Within DFT-PBEsol, La2TiO5 in Pnma (-1% biaxial strain in the (010) plane) is found to have a strain energy E_s of 1.741 meV per atom and a direction-averaged in-plane stress σ_ip (positive for tension) of -1.786 GPa.